DFT results

PBEsol run on (001) orthorhombic calcium iodide surface (#58), thickness t = 11.4 Å finished: calculated band gap = 3.44 eV; vs measured: bulk CaI2 (P-3m1): band gap = 6.0 eV
r2SCAN run on (111) cubic Pt3Hg surface (#221), thickness t = 11.5 Å finished: calculated band gap = 0.00 eV
LDA run on (11-20) rhombohedral Sn2GeSi surface (#160), H-passivated thin film, t = 4.2 Å finished: calculated band gap = 1.63 eV
PBEsol run on Tl2VCS (P-6m2), (11-20) surface, 6.9 Å film finished: calculated band gap = 0.00 eV
PBEsol run on (010) orthorhombic SiGe3 surface (#44), H-passivated thin film, t = 19.6 Å finished: calculated band gap = 0.16 eV
HSE06@PBE run on (0001) hexagonal germania surface, thickness t = 7.5 Å finished: calculated band gap = 4.75 eV; vs measured: bulk GeO2 (hexagonal, quartz type, P3121): band gap = 6.6 eV
AM05 run on (100) orthorhombic CrCTe surface (#31), thickness t = 5.1 Å finished: calculated band gap = 0.00 eV
PBEsol run on trigonal ScInGaN3 (#156) finished: calculated band gap = 1.56 eV
PBE0@PBE run on (010) monoclinic InAlPAs surface (#6), thickness t = 18.4 Å finished: calculated band gap = 2.25 eV
HSE06 run on rhombohedral antimony(III) telluride (#166), 2D form, 3L finished: calculated band gap = 0.43 eV; vs measured: bulk Sb2Te3 (rhombohedral, R-3m): band gap = 0.3 eV
PBE run on hafnium monocarbide, thin (001)-oriented layer, thickness ~12 Å, Ti replacing the outermost Hf atoms finished: calculated band gap = 0.00 eV
r2SCAN run on monoclinic CoIrNi2Si8 (#12) finished: calculated band gap = 0.00 eV